Crystal, Symmetry, Theory, Remark, net magnetic moment μ [μB per atom]
tetragonal strontium nickel tungstate, -, r2SCAN+U, -, 0.00
BaSrI₄, "Imma, no. 74", r2SCAN+rVV10, -, 0.00
VWO₅, "P4/nmm, no. 129", PBE, -, 0.00
RuGa₃, "P4₂/mnm, no. 136", PBE, -, 0.00
NaTiCl₄, "Fmmm, no. 69", r2SCAN, -, 0.00
Ag₅Cl₇, "P1̄, no. 2", HSE06, -, 0.17
Ra3BiMn3N3, Fmmm, r2SCAN, -, 0.00
Co₂AlSi₂, "P3̄m1, no. 164", LDA, -, 0.00
CsNiWBr₆, "F4̄3m, no. 216", r2SCAN+rVV10, the magnetic order is undecided, 0.00
Ba2NiPoO6, C2/m, r2SCAN+U, -, 0.00
LaCo₂, "R3m, no. 160", r2SCAN, -, 0.02
GeTa₂Te₄, "P2₁/c, no. 14", r2SCAN, -, 0.00
Li2CrH4, Pbam, r2SCAN, -, 0.45
Au2BeZn2, P-6m2, PBE, -, 0.00
KCrCoP₂, "I4̄m2, no. 119", r2SCAN, -, 0.00
Na3BO3, P63/m, PBE, -, 0.00
YNi₄Si, "P6/mmm, no. 191", r2SCAN, -, 0.00
UV₂O₆, "P3̄1m, no. 162", r2SCAN+U, -, 0.44
Rb₂TlLuF₆, "P2₁, no. 4", HSE06, -, 0.00
MnPt₂Cu, "P4/mmm, no. 123", r2SCAN, -, 0.00
Na₂FeF₄, "Pbam, no. 55", r2SCAN+U, the magnetic order is undecided, 0.57
rhodium oxyhydroxide, "Pmn2₁, no. 31", PBEsol, -, 0.00
K2SnSeS, Pnma, r2SCAN, -, 0.00
Pd₂Cu₂Au, "P4/nmm, no. 129", r2SCAN, -, 0.00